DFT results

[PET-OMat-S (machine-learned potential)] V6WO12 [R-3]: bulk modulus = 181 GPa
[HSE06] Y6Zn5Al [Cmmm], V_Zn^{×} (site 3 of 3), 36-atom simulation cell: density of states within about 0.4 eV of the Fermi level = 0.644 states/eV per atom
[PBEsol] CrCo3 [Pm-3m], Mn substituting for Cr, 1 in 8: lattice constant a = 3.443 Å, mean distance from the doped site to its 12 nearest neighbours = 2.443 Å, change in volume per atom = -0.148 %
[r²SCAN] BaIrGaO6 [P312], (11-20) slab, 7.8-Å-thick slab: ionization potential = 6.0 eV
[PBEsol] Zr8Ga3Co [P422]: density of states within about 0.4 eV of the Fermi level = 1.224 states/eV per atom, shear modulus (Hill average) = 23.54 GPa, Young's modulus (Hill average) = 66.19 GPa, highest zone-centre vibration of the computed cell = 240.0 cm⁻¹, energy of mixing from Zr2Co and Zr2Ga in the I4/mcm structure = 39.36 meV/atom, Poisson's ratio (Hill average) = 0.406
[r²SCAN] LaIrGe [P63/mmc], (11-20) surface, 4.3 Å film (remark: doubtful): density of states within about 0.2 eV of the Fermi level = 0.503 states/eV per atom
[r²SCAN] Y3Sc2In2N7 [R3m], La_Y (site 1 of 3), sublattice concentration 1/9: lattice constant a = 3.372 Å, lattice constant c = 56.69 Å, mean distance from the doped site to its 6 nearest neighbours = 2.492 Å, change in volume per atom = 1.353 %
[HSE06] Zr5Fe4Co [P4/mmm], (110) slab, 8.9-Å-thick slab (remark: doubtful: it includes the strain energy of another functional's geometry): surface energy = 1.8 J/m²
[BEEF-vdW] Mn3GaN [R-3m], C_N, sublattice concentration 1/7: density of states within about 0.4 eV of the Fermi level = 0.759 states/eV per atom, spin polarisation near the Fermi level = -20.68 %, net spin moment of the cell = 21.64 μB, largest spin moment on one atom = 1.114 μB
[r²SCAN] Hf3Zr3GaSb2 [P-62m]: energy of formation = -0.7 eV per atom
[WC] BaSrSn2Se4 [P2/m], Ge substituting for Sn (site 1 of 2), 1 in 8 (remark: doubtful: it includes the strain energy of another functional's geometry): substitution energy = 0.9 eV
[r²SCAN] TlNO2 [P3_121], (10-10) slab, 6.4-Å-thick slab: electron affinity = 3.4 eV
[PBEsol] Hf3Zr2Se10, Hf_Zr^{×} in a sheet, 30-atom simulation cell: ionization potential = 5.5 eV
[optB88-vdW] δ-Pd2Al3, Lu_Pd, sublattice concentration 1/12 (remark: doubtful: it includes the strain energy of another functional's geometry): substitution energy = 3.2 eV
[PBEsol] Fe2Ru4InGa [P4/mmm]: net moment = 0.8 μB per atom
[WC] Sr2ZnAsSb [Cmc2_1]: volume = 29 Å³ per atom
[r²SCAN] ScNbPd6 [P4/mmm]: calculated band gap = 0.0 eV
[r²SCAN] V2Pt9Ag [P4/mmm], neutral Pt vacancy (site 2 of 4), 24-atom cell, from the pure elements: defect formation energy = 1.7 eV
[HSE06] Cr2Se2ClI [Pmm2], 2D sheet, 2-layer: net moment = 1.0 μB per atom
[PBE0] RuAg2O2F4 [C2/m]: calculated band gap = 2.6 eV
[MACE-MPA-0 (machine-learned potential)] PtAl5 [I4/mcm], Au_Pt, sublattice concentration 1/4: substitution energy = 2.1 eV
[r²SCAN] ZnVO3 [Cmcm], (010) slab, 5.1-Å-thick slab: calculated band gap = 1.2 eV
[r2SCAN+rVV10] Zr5NiSb3 [P6_3/mcm], Au_Ni, sublattice concentration 1/4: substitution energy = -0.3 eV
[r2SCAN+D3(BJ)] HfSnSSe3 [P3m1]: lattice constant a = 3.750 Å, lattice constant c = 24.62 Å
[r²SCAN] TiSnS4 [P21/c], (010) surface, 9.2 Å film: mean distance to the nearest neighbour = 2.334 Å, distance between the film's outermost nuclei = 9.248 Å, shortest distance between two atoms = 2.054 Å
[PBEsol] Au3Ag2Sn3 [P6_3/mcm], (10-11) slab, 11.2-Å-thick slab: work function = 4.5 eV
[HSE06] Sc2ZrO [Cmmm]: density of states within about 0.4 eV of the Fermi level = 0.653 states/eV per atom
[HSE06] Cs2TlMnCl6 [Fm-3m], (110) surface, 14.9 Å film: net moment = 0.4 μB per atom
[HSE06+D3] Al2Te5 [C2/m], 2D sheet, 1L: mean distance to the nearest neighbour = 2.653 Å, height between the outermost atoms = 4.056 Å, lattice constant a = 4.138 Å, lattice constant b = 16.10 Å
[HSE06] HfTi2Sb, (001) film, about 8 Å thick (on the ordered crystal's own axes), with Nb for the outermost Ti: calculated band gap = 0.0 eV
[r²SCAN] SrRh4P3 [P4/mmm], V_Sr^{×}, 32-atom supercell, referenced to the pure elements: defect formation energy = 3.3 eV
[PBEsol] CuGaTe2, (110) film, about 8 Å thick, with S for the outermost Te: mean distance to the nearest neighbour = 2.410 Å, height between the outermost atoms = 6.420 Å, distance from a replaced site to the nearest atom of the rest of the film = 2.208 Å